{"compound": "BaFeH8Mn2", "space_group": "P-3, trigonal", "method": "DFT (r2SCAN)", "average net Bader charge per Ba atom [e]": 1.47, "average net Bader charge per Mn atom [e]": 1.15, "average net Bader charge per Fe atom [e]": 0.32, "average net Bader charge per H atom [e]": -0.51}
{"compound": "Mg2ScZr", "space_group": "P4mm, tetragonal", "method": "DFT (r2SCAN)", "average net Bader charge per Sc atom [e]": 1.04, "average net Bader charge per Mg atom [e]": 0.04, "average net Bader charge per Zr atom [e]": -1.12}
{"compound": "CaMn2Al10", "space_group": "Cmcm", "method": "DFT (r2SCAN)", "average net Bader charge per Ca atom [e]": 1.31, "average net Bader charge per Mn atom [e]": -1.71, "average net Bader charge per Al atom [e]": 0.21}
{"compound": "YSc4Mg2", "space_group": "Cmmm", "method": "DFT (r2SCAN)", "average net Bader charge per Y atom [e]": 0.13, "average net Bader charge per Sc atom [e]": 0.38}